First-principles data

Within LDA, tetragonal magnesium cadmium telluride MgCdTe2 [#122] is found to have a Voigt–Reuss–Hill shear modulus of 13.16 GPa, a modulus of elasticity (Hill average) of 35.84 GPa, a single-crystal elastic constant C11 of 53.72 GPa, a single-crystal elastic constant C12 of 37.55 GPa, a single-crystal elastic constant C13 of 37.86 GPa and a single-crystal elastic constant C33 of 54.37 GPa.

Within PBE+D3, a (11-20) slab of trigonal strontium zinc nitride SrZn2N2 [#164] (3.6 Å thick film) (remark: doubtful: it includes the strain energy of another functional's geometry) is found to have a γ_surf of 1.3 J/m^2.

Within MACE-MPA-0 (machine-learned potential), Cs2IBr [P4/mmm] is found to have an average volume per atom of 47 Å³ per atom.

Within PBE0@PBE, the (100) surface of SrCaH4 [Pmn21] (9.3 Å film) is found to have a calculated band gap of 4.8 eV.